Within DFT-PBEsol, orthorhombic Pca2₁ HfO$_2$ ((001) film, biaxial strain ε = +3%, uniform switching, spacer layer becoming polar and polar layer becoming spacer) (remark: not checked against measurements) is found to have a barrier height for polarization switching of 51.0 meV per formula unit and a half the switched polarization along c of 42.1 μC cm⁻².
the gas-phase dissociative ionization e⁻ + WF5(OtBu) → WF5⁺ + OtBu + 2 e⁻ was studied in PBE0-D3(BJ)//ωB97X-D3(BJ) (remark: not checked against measurements), where its thermodynamic threshold (T = 0 K) equals 13.03 eV.
The reaction F* + H* → HF (ligand's removal by adsorbed hydrogen; following HF → F* + H*) on Ru(0001) clean surface (slab model with a 1.01 nm² lateral cell) was studied in RPBE//r²SCAN+rVV10 (remark: not checked against measurements), where its activation energy E$_a$ equals 1.05 eV and its backward barrier from the adsorbed products equals 0.47 eV.
A surface Si atom (bonded to 3 Si, and to N of the adsorbate; 0.3 Å below the adsorbate-free surface's top heavy atom) beside reacted SiH(NMe2)3 (split into C4H13N2Si (on Si) and C2H6N (on Si)) on clean Si(100)-p(2×2) surface with asymmetric dimers (at a coverage of 0.85/nm²) was studied in r²SCAN on r²SCAN+rVV10 geometries (remark: other products may be lower), where its Bader effective charge of silicon in the ground state equals 0.83 e and its Bader atomic charge q(Si) in the core-hole final state, hole charge counted equals -0.28 e.
Within transition-state theory on optB88-vdW//r²SCAN+rVV10, the reaction HfCp2Me2 → Hf(C5H5)2Me* + Me* (HfCp2Me2 = bis(cyclopentadienyl)dimethylhafnium) at a full inhibitor layer of ethanol (bound by EtOH → C2H5O* + ½ H2; 6.7 per nm²), less one molecule per cell, on clean W(110) surface (supercell area 1.48 nm², p$_{gas}$ = 10 Pa) (remark: not checked against measurements; a product has no bond to the surface, and might desorb; an unconfirmed saddle; the product can fall back, so it assumes a further step that takes 1 s; the reference layer relaxed to a lower form; with estimated vibrations) is found to have a log10(net TOF / s⁻¹) at 150 °C, without competing reactions of -21.8, a log10(net TOF / s⁻¹) at 250 °C, without competing reactions of -20.4 and a log10(net TOF / s⁻¹) at 350 °C, without competing reactions of -19.8.
Within rev-vdW-DF2, W_3 adsorbed on pristine β-Si$_3$N$_4$(0001) (best structure from the search, no reaction with the substrate) (remark: the same calculation in r2SCAN+rVV10 missed its lab check; an atom lies within the surface; rests on an intact structure that is metastable against reacting with the surface; the surface is metastable, as it has a lower form) is found to have a ΔE for detaching one adatom to infinite separation on the surface of 0.26 eV.
polar o-Hf$_{0.5}$Zr$_{0.5}$O$_2$ with 12.5% of the cations replaced by Ce (no applied stress, one quasirandom Hf$_{14}$Zr$_{14}$Ce$_4$O$_{64}$ supercell, single-domain homogeneous reversal by way of the T phase (P4_2/nmc)) was studied in r²SCAN+rVV10 (remark: not checked against measurements), where its barrier height for polarization switching equals 40.6 meV per formula unit, its ΔE(reversed − initial), same dopant site occupancy equals 3.4 meV per formula unit and its half the switched polarization along c equals 48.5 μC cm⁻².
Zn on Ni's site in NiAl (Pm-3m) was studied in RPBE on r²SCAN geometries (remark: not checked against measurements), where its heat of solution of zinc (references: bulk Zn and bulk Ni) equals 1.41 eV.
the reaction AlH(hfac)* → Al(hfac)* + H* on Rh(111) (hfac: hexafluoroacetylacetonate) was studied in RPBE//rev-vdW-DF2 (remark: this method puts whole depositions too far uphill), where its energy of reaction with all species adsorbed separately equals 0.05 eV.
surface-bound SiH$_2$I$_2$ on silicon-terminated CoSi$_2$(111) was studied in detailed balance with unit sticking on rev-vdW-DF2 (remark: this method missed its lab check on binding energies), where its log10 k$_{des}$ (s⁻¹) at 200 °C equals 11.8, its log10 k$_{des}$ (s⁻¹) at 300 °C equals 12.5 and its log10 k$_{des}$ (s⁻¹) at 400 °C equals 13.1.
Within PBE0-D3(BJ)//ωB97X-D3(BJ), the gas-phase dissociation Sn(OH)(OiPr) → Sn(OiPr) + OH (remark: not checked against measurements) is found to have a bond dissociation energy at 0 K of 3.97 eV.
A Si dangling bond (backed by two Si and one Ge, a model of the Pb1 centre) near the interface of SiO$_2$ on biaxially strained Si$_{0.75}$Ge$_{0.25}$(001) (in-plane lattice constant of Si) (1.0 Å into the Si0.75Ge0.25 from interface 1, total charge +1, reaction: Si-H → bare Si + H in a nearby bond) was studied in HISS + transition-state theory with a kT/h prefactor (remark: one path at one site in one model; the same calculation in HSE06 missed its lab check), where its zero-point-corrected log10 of the reverse reaction rate in s⁻¹ at 125 °C equals 4.7 and its zero-point-corrected log10 of the reverse reaction rate in s⁻¹ at 400 °C equals 8.3.
Within r²SCAN-D4//rev-vdW-DF2, solid Ga2(NMe2)4(Me)2 (crystalline molecular solid, P21/c, 4 formula units per primitive unit cell, crystallographic disorder removed in the model) (remark: the same calculation in rev-vdW-DF2 missed its lab check on differences between like compounds; melting and decomposition are ignored; this method overstates metal-organics' vapor pressures, on average over tenfold) is found to have a log10 of the vapor pressure in Pa at 25 °C of -0.1, a log10 of the vapor pressure in Pa at 75 °C of 2.4, a log10 of the vapor pressure in Pa at 125 °C of 4.2 and a temperature giving 1 Torr saturation vapor pressure over the solid of 343 K.
Within ωB97M-V//ωB97X-D3(BJ), the reaction ZrCl$_2$(OH)$_2$(g) + e⁻ → ZrCl$_2$(OH)⁺(g) + OH(g) + 2e⁻ (remark: not checked against measurements) is found to have a thermodynamic threshold (T = 0 K) of 12.78 eV.
Within rev-vdW-DF2, the band of the symmetric Si-O stretch of O bonded to two Si (mixed with the symmetric Si-C stretch of CH3 bonded to Si; rock of CH3 bonded to Si; one mode per cell) at the reacting site after the step O-H* + SiMe2(NMe2)2 → O-SiMe2(NMe2)* + HNMe2 on alpha-cristobalite SiO$_2$ (101) surface carrying 4.9 × 10¹⁴ single silanols/cm² (computational cell 1.6 nm² in area) (remark: not checked against measurements; the product may have lower forms; less sure, as it couples to atoms that were held) is found to have an IR intensity per cell with the field normal to the surface of 1.7 km/mol.
hafnium chloride (HfCl$_4$) (No. 13) was studied in optB88-vdW//rev-vdW-DF2 (remark: not checked against measurements; has imaginary modes), where its ΔE$_f$ equals -2.08 eV/atom. As measured, it has a formation enthalpy of -991.6 kJ/mol.
(001)-oriented polar orthorhombic Hf$_{0.5}$Zr$_{0.5}$O$_2$ (space group Pca2_1) between short-circuited (110)-oriented molybdenum electrodes (8 cation planes thick, ordered alloy, bcc Mo strained to fit the film, abrupt single-domain model, polarization counted from cubic fluorite, with 1/2 O removed and 1/2 N added for each outermost cation at its top interface, polarized away from the top interface) was studied in HSE06 band edges on the r²SCAN+rVV10 line-up (remark: this method missed its lab check), where its φ$_{Bn}$ at the interface where P points from the electrode into the film equals 1.93 eV, its E$_C$ − E$_F$ at the interface that the polarisation points towards equals 1.86 eV, its hole barrier height for polarization directed away from the interface equals 3.84 eV and its depth of the valence-band maximum below the electrode Fermi level (P toward the interface) equals 3.91 eV.
the isolated neutral Ga–Te diatomic system (lowest state found, referenced to the free atoms) was studied in scalar-relativistic PBE0 (remark: not checked against measurements), where its V(r = 0.3 Å) equals 9719.6 eV, its V(r = 0.35 Å) equals 6547.2 eV, its V(r = 0.45 Å) equals 3264.2 eV, its V(r = 0.5 Å) equals 2332.8 eV, its V(r = 0.6 Å) equals 1290.1 eV and its V(r = 0.7 Å) equals 768.2 eV.
Ta(NH$_3$)Cl$_3$* dissociation to Ta(NH$_2$)Cl$_3$* + H* over ε-TaN(10-11) with N termination was studied in rev-vdW-DF2 (remark: this method puts whole depositions too far uphill), where its energy of reaction with all species adsorbed separately equals -1.26 eV.
Within r²SCAN+rVV10 with HSE06 band edges, the Sb$_{B}$ defect in hexagonal BN (dopant-favourable growth limit, (Δμ_Sb, Δμ_B) = (0, -1.77) eV with respect to the elements) (remark: not converged with the cell's size; an unsure finite-size correction; not checked against measurements) is found to have a defect formation energy at the valence band maximum (q = +2) of 3.91 eV and a defect formation energy at the valence band maximum (q = -3) of 20.92 eV.
An ordered monolayer of the sulfonic acid C18H38O3S (R-SO3H → RSO3* + H*, R = octadecyl, H* on a surface anion) on clean monoclinic ZrO$_2$(-111) (surface density 2.25 molecules per nm², 1 in each cell) was studied in rev-vdW-DF2 (remark: this kind of calculation missed its lab check), where its film thickness from the topmost atom of the uncoated substrate to the topmost atom of the monolayer, ignoring hydrogen equals 10.9 angstrom.
Within LAK + Boltzmann transport, thin Al$_2$O$_3$ layer, melted and quenched, on top of an fcc-Rh(110) surface (layer loading 49 atoms per square nanometre, mean of 2 model structures, 123 Å² cell in plane) (remark: the same calculation in r2SCAN missed its lab check; a learned potential made the layer) is found to have a 1 − p, with p the Fuchs specularity parameter (0 for specular reflection) of 0.756, a resistivity size-effect coefficient per surface, Δρ × t, thick-film limit, average over current directions of 4.49 μΩ cm nm, a thickness-normalised excess resistivity Δρ·d for one surface of a thick film, current in the [1-10] direction of 3.52 μΩ cm nm and a thickness-normalised excess resistivity Δρ·d for one surface of a thick film, current in the [001] direction of 5.47 μΩ cm nm.
Within scalar-relativistic r²SCAN, the isolated neutral Tc–Ta diatomic system (lowest state found, referenced to the free atoms) (remark: not checked against measurements; r2SCAN's free Tc atom has a configuration that isn't the lowest in CCSD(T); lacks spin-orbit coupling, which matters here) is found to have a V(r = 1.8 Å) of -4.153 eV and a V(r = 2 Å) of -5.042 eV.
Within DFT-PBEsol, polar orthorhombic (Pca21) Hf0.5Zr0.5O2 with Be on 6.25% of the cation sites and compensating vacancies on 3.12% of the O sites (stress-free, one quasi-random Hf15Zr15Be2O62 cell) (remark: not checked against measurements) is found to have an orientationally averaged ε$_∞$ of 5.12.
The reaction P=O + NH3 → P(NH2)-OH of one molecule with one P=O bond in Si$_{32}$P$_4$O$_{74}$ supercell representing PSG with Si/P = 8 (attack on P at one representative 1.46 Å double bond whose O is attached to 1 P, with P–O distances of 1.46, 1.55, 1.57 and 1.58 Å around the attacked atom) was studied in transition-state theory on r²SCAN+rVV10 (remark: not checked against measurements; the glass is a bond-switching model; other bonds change too; may be several orders of magnitude too high; includes the molecule's move from another atom, where it may react more easily; no tunnelling or back reaction), where its log10 of the rate constant in s⁻¹ from the pre-reaction complex at 25 °C equals -12.4.
An H atom (neighbours Zn at 1.60 Å (which has 3 O), Ga at 1.97 Å (4 O), Zn at 2.24 Å (4 O); nearest O at 2.25 and 2.48 Å) at interstitial H (charge -1; as H on metal; nearest metals Zn at 1.6 Å, Ga at 2.0 Å, Zn at 2.2 Å, Zn at 2.8 Å and Ga at 2.9 Å) in non-crystalline InGaZnO$_4$ formed by cooling at 3 kelvin per picosecond was studied in HSE06 on r²SCAN geometries (remark: such values missed their lab check, which had only other elements; a learned potential made the glass; usually not the lowest form at this charge), where its ²H C_Q equals 0.074 MHz and its η$_Q$ equals 0.19.
Within RPBE on r²SCAN geometries, shear displacement of 1/3[-12-10] across the (10-10) slip plane in Y (No. 194) (remark: not checked against measurements) is found to have an unstable stacking fault energy γ$_{usf}$ with relaxation only normal to the slip plane of 187 mJ/m².
Within RPBE, a 2-atom Ti cluster on TiN(111), with a full layer of NH in the places of the next N (lowest form found, including any reaction with the surface) (remark: the same calculation in r2SCAN+rVV10 missed its lab check; it reacts with the surface, and a lower structure may well be missing; an idealized termination) is found to have an E$_b$ = [n E$_{adatom}$/slab − E$_{cluster}$/slab − (n − 1) E$_{slab}$]/n of 0.65 eV, a formation energy per atom with respect to bulk metal of -0.52 eV and an average binding energy per atom of the supported cluster, free-atom reference (positive = bound) of 5.33 eV.
Within DFT-r2SCAN, an O atom (bonded to 4 Zn; 3.17 Å from the defect) at an O vacancy (charge 0; the missing O was bonded to 2 In, 1 Ga and 1 Zn; nearest metals Ga at 1.7 Å, In at 2.1 Å, In at 2.4 Å, Zn at 2.7 Å and Zn at 2.9 Å) in amorphous In-Ga-Zn oxide (In:Ga:Zn = 2:1:3) (remark: such values missed their lab check; a learned potential made the glass; it may ionize in a larger cell) is found to have a ¹⁷O quadrupolar coupling constant C_Q of 1.53 MHz and a η$_Q$ of 0.64.
Within PBE0-D3(BJ) on r²SCAN+rVV10 geometries, the reaction Si-Si + HF → Si-F + H-Si of one molecule with one Si-Si bond in hydrogenated amorphous silicon carbide (a-SiC:H, 42 at.% H, Si$_{40}$C$_{44}$H$_{60}$ cell) (for one 2.4 Å bond taken as typical, with Si (coordinated to 3 C and 1 Si, at 89°, 111° and 119° to the bond) displaced from the attacked Si (coordinated to 1 H, 1 C and 2 Si)) (remark: barely checked against measurements; the glass is a bond-switching model; other bonds change too; probably about 0.2 eV too low, to judge by coupled cluster on molecules; the highest of 2 saddles) is found to have a reaction barrier measured from the free molecule and the empty glass of 1.74 eV and an E$_{TS}$ − E(lowest state of the molecule beside the bond) of 2.12 eV.
Within ωB97M-V//ωB97X-D3(BJ), the gas-phase reaction of CoCl$_2$ with SiH$_4$ giving the oxidative-addition product CoH(SiH$_3$)Cl$_2$ (remark: this method missed its lab check on transition metals' reaction enthalpies; a species has a lower, rearranged form; a species is a high-lying sextet, not what would really form) is found to have a H(products) − H(reactants) at 298 K of 320.2 kJ/mol, a reaction free energy ΔG at 100 °C and 1 bar of 353.2 kJ/mol, a reaction free energy ΔG at 200 °C and 1 bar of 362.2 kJ/mol, a reaction free energy ΔG at 300 °C and 1 bar of 370.8 kJ/mol and a reaction free energy ΔG at 400 °C and 1 bar of 379.3 kJ/mol.
Tricarbonyl(trimethylenemethane)ruthenium adsorbed on a full inhibitor layer of acetylacetone (enol) (bound by Hacac → C5H7O2* + ½ H2; 2.7 per nm²) on clean Co(0001) surface (1.47 nm² of surface per supercell) was studied in rev-vdW-DF2//r²SCAN+rVV10 (remark: not checked against measurements), where its ΔE$_{ads}$ for the molecularly adsorbed state (negative = stable) equals -0.44 eV.